Computed values

Crystal; Case; Method; Remark; Result
amorphous SiO₂ with 4.1 OH/nm²; "Mo(CO)6 adsorbed on a full inhibitor layer of butylphosphonic acid (bound by BuPO3H2 + OH* → PC4H10O3* + H2O; 3.4 per nm²), 1.45 nm² cell, gas at 10 Pa"; transition-state theory on HSE06-D3(BJ)//r2SCAN+rVV10; "not checked against measurements; one patch of a glass that a learned potential made; the slab has a lower form; with estimated vibrations"; log10 of the equilibrium site occupancy (fraction of sites) by the intact molecule at 250 °C, neglecting reactions -6.5
a-InGaZnO₄ (low density, 5.53 g/cc); "O atom (bonded to 1 In, 2 Ga and 1 Zn; 3.41 Å from the defect) at interstitial H (charge +1; as a hydroxyl; nearest metals Zn at 2.5 Å, In at 2.6 Å, Zn at 2.6 Å, Ga at 2.7 Å and Zn at 2.9 Å)"; HSE06 on r2SCAN geometries; "such values missed their lab check; a learned potential made the glass; the structure isn't a minimum in HSE06; includes a lasting rearrangement of the glass"; ¹⁷O quadrupole coupling C_Q (eQV_zz/h) 2.07 MHz